- zinc-blende gallium monoarsenide [F-43m, cubic], substitutional Sn impurity at the Ga site adjacent to a substitutional O impurity at the As site (Sn(Ga)–O(As)), charge +1, spin 1/2, about C3v symmetry: DD-PBE0 on HSE06 geometries (remark: this charge is never the stable one) net spin on all the As atoms 0.41 electrons, net spin on all the Ga atoms 0.14 electrons, net spin on all the O atoms 0.10 electrons, net spin on all the Sn atoms 0.35 electrons
- carbon [Fd-3m, cubic], Be substitutional adjacent to an As substitutional (Be(C)–As(C)), charge 0, spin 1/2, about C3v symmetry: DD-PBE0 on HSE06 geometries net spin on all the As atoms 0.22 electrons, net spin on all the Be atoms 0.13 electrons, net spin on all the C atoms 0.65 electrons